## Al₄Co₂IrNi in Pmmm, (001) biaxial strain, ε = -1.5%
DFT-PBEsol results
magnetic moment: 0.03 μB/atom

## nickel in I4/mmm
WC results
magnetic moment: 0.00 μB/atom
experiment: Ni (fcc, Fm-3m): saturation moment per atom 0.61 μB (298 K)

## FeMnSSe, 2D sheet
DFT-PBEsol results
remark: doubtful
magnetic moment: 0.30 μB/atom

## CdMnTe₂ in R3m, AFM, alternating (101̄1) planes
DFT-PBEsol results
magnetic moment: 0.00 μB/atom

## B-phase vanadium dioxide, (001) biaxial strain, ε = -0.8%
DFT-PBE results
magnetic moment: 0.33 μB/atom

## Ni3InSn in Pnma
DFT-PBE results
magnetic moment: 0.00 μB/atom

## NiPd in R-3m, on the lattice of NiFe
DFT-PBEsol results
magnetic moment: 0.47 μB/atom

## ilmenite FeO₃Ti in R3̄, [0001] axis strained uniaxially by +1%
PBE+U results
magnetic moment: 0.80 μB/atom

## CoFe₃ in P4/mmm
DFT-PBEsol results
magnetic moment: 2.26 μB/atom
experiment: CoFe3 (phase not stated): saturation moment per atom 2.5 μB (approximate peak value of Fe-Co alloys near this composition)

## As₂Co₂IrNi in P6̄2m, (0001) biaxial strain, ε = +2%
DFT-PBE results
magnetic moment: 0.17 μB/atom

## Co₃Li₅O₁₀Zr₂ in P1
DFT (r2SCAN) results
magnetic moment: 0.20 μB/atom

## CaCl₄Cu, 2D sheet
PBE+D3(BJ) results
magnetic moment: 0.17 μB/atom